DFT results

1. CoNi (P4/mmm), 3 + 3 superlattice: PBEsol+SOC net magnetic moment 1.09 μB/atom; vs expt.: Co0.5Ni0.5 (alloy, fcc, Fm-3m): saturation moment per atom 1.173 μB (298 K)